ZnCd<sub>5</sub>Se<sub>2</sub>Te<sub>4</sub> (#156), neutral vacant Se site (site 1 of 2), 48-atom cell, from the pure elements by r2SCAN+rVV10 => defect formation enthalpy ΔH<sub>f</sub> 2.99 eV
Tl2Hg3Se4 (C2/c), neutral Hg-on-Tl antisite, 36-atom cell, from the pure elements by PET-OMAD-S (machine-learned potential) => defect formation enthalpy ΔH<sub>f</sub> 1.00 eV
Ti6Ru7Al16 (Fm-3m), neutral Al vacancy (13-fold site), 29-atom cell, from the pure elements by TM (remark: doubtful: it includes the strain energy of another functional's geometry) => defect formation enthalpy ΔH<sub>f</sub> 3.19 eV
GaPt<sub>4</sub>Si (#123), neutral Si-on-Pt antisite, 24-atom cell, from the pure elements by MACE-MPA-0 (machine-learned potential) => defect formation enthalpy ΔH<sub>f</sub> 1.44 eV
Cr<sub>5</sub>S<sub>8</sub> (#12), neutral N at an interstitial site, 26-atom cell, Cr-rich by vdW-DF-C09 (remark: not the ground state; doubtful: it includes the strain energy of another functional's geometry) => defect formation enthalpy ΔH<sub>f</sub> 1.52 eV
In<sub>2</sub>Cu<sub>4</sub>TiSc (#123), neutral vacant In site (site 1 of 2), 32-atom cell, from the pure elements by DFT-HSE06 (remark: doubtful: it includes the strain energy of another functional's geometry) => defect formation enthalpy ΔH<sub>f</sub> 2.51 eV
YPdAuAg (I-4m2), neutral Y-on-Ag antisite, 32-atom cell, from the pure elements by TM (remark: doubtful: it includes the strain energy of another functional's geometry) => defect formation enthalpy ΔH<sub>f</sub> 0.55 eV
Sn<sub>3</sub>Ta<sub>2</sub>SSe<sub>9</sub> (#1), neutral vacant Se site (site 5 of 9), 30-atom cell, from the pure elements by DFT (LDA) (remark: doubtful: it includes the strain energy of another functional's geometry) => defect formation enthalpy ΔH<sub>f</sub> 1.46 eV